1T-tantalum(IV) sulfide (P3̄m1) was studied in r²SCAN+rVV10, where its elastic constant (C11) equals 183 GPa, its elastic constant (C12) equals 37.6 GPa, its elastic constant (C13) equals 11.9 GPa, its elastic constant (C33) equals 48.3 GPa, its elastic constant (C44) equals 15.4 GPa and its elastic constant (C14) equals -6.2 GPa.

LaAg4Au (F-43m) was studied in r2SCAN, where its elastic constant (C11) equals 125 GPa, its elastic constant (C12) equals 77.7 GPa and its elastic constant (C44) equals 22.5 GPa.

Sr₂Pt₂Ag (Immm) was studied in r2SCAN, where its elastic constant (C11) equals 127 GPa, its elastic constant (C12) equals 80.7 GPa, its elastic constant (C13) equals 41.2 GPa, its elastic constant (C22) equals 110 GPa, its elastic constant (C23) equals 45.6 GPa and its elastic constant (C33) equals 110 GPa.

Within r2SCAN, YMg₃Ag₂ (P6₃/mmc) is found to have an elastic constant (C11) of 100 GPa, an elastic constant (C12) of 47.3 GPa, an elastic constant (C13) of 35.8 GPa, an elastic constant (C33) of 94.8 GPa and an elastic constant (C44) of 21.5 GPa.

Within r2SCAN, CuZrNS (R-3m) is found to have an elastic constant (C11) of 231 GPa, an elastic constant (C12) of 130 GPa, an elastic constant (C13) of 93.2 GPa, an elastic constant (C33) of 227 GPa, an elastic constant (C44) of 67.6 GPa and an elastic constant (C14) of -8.3 GPa.

TaWSe4 (Pm) was studied in r²SCAN+rVV10, where its elastic constant (C44) equals 14.9 GPa, its elastic constant (C55) equals 14.4 GPa, its elastic constant (C66) equals 71.1 GPa, its elastic constant (C15) equals -3.5 GPa, its elastic constant (C25) equals 3.3 GPa and its elastic constant (C35) equals 0.2 GPa.

Within r2SCAN, kotoite-type cadmium orthoborate is found to have an elastic constant (C44) of 24.8 GPa, an elastic constant (C55) of 46.4 GPa and an elastic constant (C66) of 40.7 GPa.

Zr₈NbBi₂ (C2/m) was studied in r2SCAN, where its elastic constant (C44) equals 6.4 GPa, its elastic constant (C55) equals 42.9 GPa, its elastic constant (C66) equals 44.0 GPa, its elastic constant (C15) equals -8.0 GPa, its elastic constant (C25) equals 6.4 GPa and its elastic constant (C35) equals 4.6 GPa.

NiPd2 (C2/m) was studied in r2SCAN, where its elastic constant (C44) equals 68.5 GPa, its elastic constant (C55) equals 79.6 GPa, its elastic constant (C66) equals 54.1 GPa, its elastic constant (C15) equals -29.7 GPa, its elastic constant (C25) equals 8.3 GPa and its elastic constant (C35) equals 18.8 GPa.

alpha-caesium molybdate (Pnma) was studied in r2SCAN, where its elastic constant (C44) equals 2.9 GPa, its elastic constant (C55) equals 11.6 GPa and its elastic constant (C66) equals 8.8 GPa.

Within r2SCAN, Co₃Te₂Se₂ (C2/m) is found to have an elastic constant (C46) of -6.9 GPa.

Hf₃Mn₃Ge₂Si (P6̄2m) was studied in r2SCAN, where its elastic constant (C11) equals 240 GPa, its elastic constant (C12) equals 68.4 GPa, its elastic constant (C13) equals 94.4 GPa, its elastic constant (C33) equals 227 GPa and its elastic constant (C44) equals 112 GPa.

Co₄Zn₃ (I4/mmm) was studied in r2SCAN, where its elastic constant (C11) equals 244 GPa, its elastic constant (C12) equals 72.9 GPa, its elastic constant (C13) equals 140 GPa, its elastic constant (C33) equals 159 GPa, its elastic constant (C44) equals 106 GPa and its elastic constant (C66) equals 67.8 GPa.

Within r2SCAN, YSc2ZnN (P4/mmm) is found to have an elastic constant (C11) of 191 GPa, an elastic constant (C12) of 78.1 GPa, an elastic constant (C13) of 40.1 GPa, an elastic constant (C33) of 220 GPa, an elastic constant (C44) of 74.2 GPa and an elastic constant (C66) of 78.8 GPa.

Within r²SCAN+U, CaCrP₂O₇ (P1̄) is found to have an elastic constant (C45) of -7.0 GPa, an elastic constant (C46) of -4.8 GPa and an elastic constant (C56) of 6.8 GPa.

Within r²SCAN+U+rVV10, CrSbO2F6 (P-1) is found to have an elastic constant (C45) of -1.9 GPa, an elastic constant (C46) of -0.9 GPa and an elastic constant (C56) of 3.3 GPa.

Within r2SCAN, TaCrP (Pnma) is found to have an elastic constant (C11) of 410 GPa, an elastic constant (C12) of 188 GPa, an elastic constant (C13) of 110 GPa, an elastic constant (C22) of 378 GPa, an elastic constant (C23) of 159 GPa and an elastic constant (C33) of 404 GPa.

SrYAgS₃ (C2/m) was studied in r2SCAN, where its elastic constant (C44) equals 34.9 GPa, its elastic constant (C55) equals 28.3 GPa, its elastic constant (C66) equals 25.6 GPa, its elastic constant (C15) equals 0.8 GPa, its elastic constant (C25) equals -1.1 GPa and its elastic constant (C35) equals -1.2 GPa.

Within r²SCAN+rVV10, Ba₄Sn₂Bi₅ (P2/m) is found to have an elastic constant (C11) of 62.1 GPa, an elastic constant (C12) of 19.5 GPa, an elastic constant (C13) of 31.4 GPa, an elastic constant (C22) of 57.4 GPa, an elastic constant (C23) of 22.4 GPa and an elastic constant (C33) of 64.4 GPa.

Ca₂Ag₃RuO₆ (C2/m) was studied in r2SCAN, where its elastic constant (C46) equals -1.9 GPa.

Within r2SCAN, K4UO5 (P-1) is found to have an elastic constant (C45) of 4.4 GPa, an elastic constant (C46) of -1.4 GPa and an elastic constant (C56) of 1.7 GPa.

Gd5Ir2 (C2/c) was studied in r2SCAN, where its elastic constant (C11) equals 83.5 GPa, its elastic constant (C12) equals 47.4 GPa, its elastic constant (C13) equals 47.9 GPa, its elastic constant (C22) equals 95.8 GPa, its elastic constant (C23) equals 55.0 GPa and its elastic constant (C33) equals 103 GPa.

Within r2SCAN, CuHg₂InS₄ (Pmn2₁) is found to have an elastic constant (C11) of 89.2 GPa, an elastic constant (C12) of 53.4 GPa, an elastic constant (C13) of 43.4 GPa, an elastic constant (C22) of 93.7 GPa, an elastic constant (C23) of 45.9 GPa and an elastic constant (C33) of 111 GPa.

Ti₅Si (Cmmm) was studied in r2SCAN, where its elastic constant (C11) equals 171 GPa, its elastic constant (C12) equals 71.8 GPa, its elastic constant (C13) equals 114 GPa, its elastic constant (C22) equals 206 GPa, its elastic constant (C23) equals 86.4 GPa and its elastic constant (C33) equals 171 GPa.